Simulation summary

compound  symmetry  system  method  remark  result
β-Si3N4  #176  (Al_{Si}–Si_{N}) defect complex, N site with Si coordination number 3 and average bond distance 1.73 Å, supercell moment 0 μB for charge 0, 1 μB for charge -1, metastable atomic arrangement for charge -1  DFT-r2SCAN  one charge is never the lowest (negative U); the pair isn't bound at some charges; other motions may carry the capture; the carrier changes its orbital on the way; such barriers missed their lab check, and real ones can be far lower  Marcus activation energy for hole capture by the defect in charge state -1 1.06 eV
O out-diffusion at the Al/Co-terminated CoAl(110) surface  -  O adlayer at 4.4 at./nm² (3 at./cell), only the most weakly held atom starting below the surface, from its energetically preferred site within a depth of 2.15 Å to its preferred surface site  r2SCAN+rVV10 on rescaled rev-vdW-DF2 geometries  not checked against measurements; the slab may have a lower magnetic state; a lower route may have been missed; the saddle leads to a state with another adatom moved  Ea (overall, without ZPE) 0.69 eV
interfacial Ge in the Rh(111)/Al2O3(0001) coincidence interface (alpha polymorph of Al2O3, Al-terminated)  -  Γ = 1/0.75 atoms/nm², 3:1 interface supercell, twisted by 30°, Al2O3 lattice strained -2.2% and -2.2%  RPBE  the same calculation in r2SCAN missed its lab check; an idealized interface, with no sites tried inside the Al2O3; the cell's two interfaces act on each other across the thin layer  Rice-Wang change in cleavage work per impurity atom (negative when embrittling), impurity left on the Rh side of the cleaved interface -0.52 eV
interstitial O near the interface of Al2O3 on Al0.25Ga0.75N(0001)  -  0.5 Å into the Al0.25Ga0.75N from interface 1, the Ga face, (0001), of Al0.25Ga0.75N against Al2O3, bonded to 1 Al + 3 Ga at charge +2, bonded to 1 Al + 2 Ga at charge -2  DFT-HSE06  one site in one model; a metastable level; includes a wider rearrangement of the stack; the defect moves or rebonds away from this site; its depth differs with its charge; this method missed its lab check  (-1/-2) charge transition level above the VBM of Al0.25Ga0.75N 3.00 eV; CTL (-1/-2) depth below the Al0.25Ga0.75N CBM 0.72 eV; (-1/-2) charge transition level above the VBM of amorphous Al2O3 3.22 eV; energy from the -1/-2 transition level up to the amorphous Al2O3 CBM 2.22 eV
hydroxylated α-Al2O3(0001), with 15.3 bridging OH per nm²  -  C atom (in a molecule with no bond to the surface; bonded to 2 C and Si) of intact adsorbed SiPh(OMe)3, coverage 0.73 per nm²  r2SCAN ΔSCF on r2SCAN+rVV10 geometries  not checked against measurements  core-level C 1s binding-energy shift (relative to C bonded to 2 C and Si in gaseous SiPh(OMe)3) -0.31 eV; initial-state part of the C 1s shift (relative to C bonded to 2 C and Si in gaseous SiPh(OMe)3) 0.42 eV; final-state (screening) part of the C 1s shift (relative to C bonded to 2 C and Si in gaseous SiPh(OMe)3) -0.73 eV
α-cristobalite SiO2(101) slab with 4.9 single Si–OH groups per square nanometer of surface  -  reaction O-H* + SnMe(NMe2)3 → O-SnMe(NMe2)2* + HNMe2 (first ligand exchange), A_cell = 1.63 nm²  r2SCAN+rVV10  -  calculated HOMO–LUMO gap of the thin slab before reaction (including surface states) 6.71 eV; calculated energy gap of the thin slab including surface states at the reaction's saddle point 3.79 eV; calculated band gap of the thin slab after the reaction step (surface states included, any gas-phase product removed) 4.09 eV
a-InGaZnO (In:Ga:Zn = 1:4:1)  -  Ga atom (bonded to 4 O and 1 H; to 4 O without the defect; 1.68 Å from the defect) at an O vacancy holding one H (charge +1; as H on metal; the missing O was bonded to 2 Ga and 1 Zn; nearest metals Zn at 1.6 Å, Ga at 1.7 Å, Ga at 3.1 Å, Ga at 3.1 Å and Ga at 3.3 Å)  DFT-r2SCAN  such values missed their lab check; a learned potential made the glass  C_Q(⁷¹Ga) 11.4 MHz; EFG asymmetry parameter η 0.62
PtAl2  Fm-3m  C trapped at a vacancy of Pt  DFT-r2SCAN  not checked against measurements; the lowest interstitial has a host atom off its site, which may take a high barrier to reach; in the undisturbed crystal it would dissolve less, bind to vacancies more strongly and perhaps move faster  log10 of the vacancy concentration per host atom required to trap 50% of the C at 100 °C -30.3; log10 of the vacancy concentration per host atom required to trap 50% of the C at 400 °C -16.7; log10 of the vacancy concentration per host atom required to trap 50% of the C at 800 °C -10.4
wurtzite GaN  -  (Al_{Ga}–Mn_{Ga}) defect complex, charge +1, spin 3/2, about C1 symmetry, nucleus: Al with 4 N at 1.88 to 1.90 Å, part of the defect, 3.21 Å from the atom with the most spin  DFT-HSE06  the isotropic part lacks core polarization  isotropic component of the aluminum-27 hyperfine interaction 6.25 MHz; ²⁷Al anisotropic hyperfine constant b (A∥ = a + 2b) 0.77 MHz
Si-Si bond-breaking attack of HF2⁻(aq) on the Si(SiH3)(OH)2-SiH3 cluster model of silicon  -  with 2 extra explicit water molecules and 1 M etchant, via an associative route  ωB97M-V/C-PCM//B3LYP-D4  this method missed its lab check  ΔG(separated reactants → reactant complex) at 25 °C 6.9 kJ/mol; Gibbs free energy of the first transition state (Si-F bond formation and 2 H transfers) relative to the separated reactants at 25 °C 46.0 kJ/mol; Gibbs free energy of the first intermediate (adduct) relative to the separated reactants at 25 °C 21.5 kJ/mol; free energy of the second transition state (Si–Si bond breaking) with respect to the isolated reactants at 25 °C 48.8 kJ/mol; ΔG(IM2) relative to isolated reactants (bond cleaved, new group on central atom, T = 25 °C) 29.1 kJ/mol; ΔG of the product complex vs. separated reactants (25 °C) -112.2 kJ/mol
gas-phase ligand-exchange reaction SiF4 + SiH(CH3)3 → SiHF3 + SiF(CH3)3  -  -  CCSD(T)//ωB97X-D3(BJ)  not checked against measurements  enthalpy of activation at 298 K (singlet pathway, from separated reactants) 158.5 kJ/mol
rutile TiO2  P42/mnm  Fe on Ti's site, net spin 4 μB at charge +2 and 3 μB at charge +1  HISS  one charge is never the lowest (negative U); the spin is unsure; a lower electronic state was found; the carrier changes its orbital on the way; depends on the cell's size; from an extrapolated curve; such barriers missed their lab check, and real ones can be far lower  classical electron trapping barrier from configuration-coordinate potential energy curves, defect charge +2 before capture 1.34 eV
amorphous In2O3  -  In atom (bonded to 5 O; to 6 O without the defect; 2.55 Å from the defect) at an O vacancy (charge 0; the missing O was bonded to 3 In; nearest metals In at 1.8 Å, In at 2.0 Å, In at 2.6 Å, In at 3.5 Å and In at 3.8 Å)  HSE06 on r2SCAN geometries  such values missed their lab check, which had only other elements; a learned potential made the glass; the structure isn't a minimum in HSE06  quadrupole coupling constant C_Q of ¹¹⁵In 296 MHz
MgZn7Se8  F-43m  interstitial Ta, an ordered alloy  DD-RSH-CAM  a lower state may be missing; spin-orbit coupling matters here, and is left out; less sure for a partly filled d or f shell; this method missed its lab check  triple donor level (3+/2+) above Ev 0.67 eV; triple donor level (3+/2+) below Ec 2.53 eV; double donor level (2+/+) above Ev 2.57 eV; double donor level (2+/+) below Ec 0.63 eV
reaction HI* → H* + I* on Rh(111) precovered with 1.9 acac per nm²  -  1.57 nm² cell, acac: acetylacetonate  RPBE//rev-vdW-DF2  the saddle is mainly another motion than the bond's breaking; the reactant is unbound in this method, so this means little  intrinsic activation energy of the surface step, from the adsorbed reactant 0.07 eV
O/NiAl(100) adlayer system with atomic O on the Al termination  -  slab cell with a surface area of 1.0 nm²  rev-vdW-DF2  -  eΦ at an adsorbate coverage of 1.0 per nm² 4.42 eV; average net Bader charge on each adsorbate at 1.0 nm^-2 -1.65 e
interstitial O near the interface of SiO2 on Si(110)  -  1.7 Å into the Si from interface 1, bonded to 2 Si at charge 0, bonded to 2 Si at charge -2, Fermi level at the VBM of Si, against O2 molecules  HISS  one site in one model; the defect moves or rebonds away from this site; not checked against measurements  formation energy (q = 0) -3.50 eV
ZrO2/SiO2 on a (001)-oriented silicon substrate  -  Si atom (bonded to 3 O at 1.62 to 1.67 Å and 1 Si at 2.51 Å; 1.4 Å from the defect's centre; 2.4 Å into the amorphous SiO2 from the Si/SiO2 interface at the channel's upper face) at an O vacancy (charge 0; 2.2 Å into the amorphous SiO2 from the Si/SiO2 interface at the channel's upper face) in a stack  r2SCAN ΔSCF on HSE06 geometries  atoms' shifts narrowly missed their lab check; one small model of the interface; the frozen core made Si's shifts 12% too large in test molecules  XPS binding-energy shift of Si 2p from the same atom's defect-free value -0.73 eV
unpassivated IrO2(110) surface  -  etch step *Ir + *OH + HBr(g) → *Ir-Br + H2O(g) (HBr turning OH into H2O; once the site has reacted with 1 HBr), 1.20 nm² slab cell  r2SCAN+rVV10  -  new iridium–bromine bond length in the product 2.41 angstrom
ZrO2:Sn (Pca2₁, Sn on 6.25% of cation sites)  -  (111) thin film, -2% epitaxial strain, one Zr30Sn2O64 SQS supercell, lowest unconstrained path found for ferroelectric switching of 32 f.u.  DFT (LDA)  not checked against measurements  ferroelectric switching energy barrier 23.9 meV per formula unit
(2×1) Si(100) with F on every dimer atom, one each  -  etch step Br(g) → Br (on its neighbour Si), with the surface's Si-Si parted (the first reaction of Br• near the Si-Si dimer bond of (*Si)2(*SiF)SiF), 1.18 nm² slab cell  rev-vdW-DF2//r2SCAN+rVV10  not checked against measurements; the path was followed in a higher electronic state; without the halogen atom's spin-orbit coupling  ΔE from the separated reactants to the product -1.26 eV
cubic PbSe(111) surface  #225  relaxed 1×1 slab with Se and Pb terminations, thickness 17.8 Å, interlayer spacing at the cut 1.78 Å, Se-terminated side, Pb at a depth of 1.37 Å from the outermost atom  DFT-r2SCAN  may depend on the slab's thickness  vertical shift from the bulk lattice site (positive towards the vacuum) 0.66 angstrom; in-plane displacement from the bulk position 0.00 angstrom; net Bader charge 0.90 e; closest Pb-Se contact 2.872 angstrom
In on Si's site near the interface of amorphous SiO2 on amorphous InGaZnO4  -  0.2 Å into the amorphous SiO2 from interface 1, at a site bonded to 4 O  HISS  one site in one model; shallow levels aren't counted; a charge may be bound only by the small cell  stable charge state at the VBM of amorphous InGaZnO4 1 e; stable charge state with the Fermi level at the conduction band minimum of a-InGaZnO4 -1 e
monoclinic (P21/c) ZrO2 with Ca on 6.25% of the cation sites and Ta on 12.5% of the cation sites  -  stress-free, one quasi-random Zr26Ta4Ca2O64 cell  DFT-HSE06  not checked against measurements  short lattice constant of the pseudocubic cell 5.148 angstrom; intermediate edge length of the pseudocubic cell 5.195 angstrom; longest edge of the pseudocubic cell 5.315 angstrom